We ran GGA-PBE on PdSn4 (space group Ccce) (-1.5% biaxial strain in the (100) plane) (remark: doubtful) and found that its average DOS within approximately ±0.2 eV of the Fermi level is 0.344 states/eV per atom.